First-principles data

crystal & symmetry & functional & result \\
\hline
copper gallium sulfide CuGa₅S₈ & P4̄2m & DFT (r2SCAN) & ρ_calc 3.85 g/cm³; decomposition energy (negative if stable) 6 meV/atom; E_coh 3.76 eV/atom \\
V₂CAs MAX phase & - & DFT (r2SCAN) & K0 215 GPa \\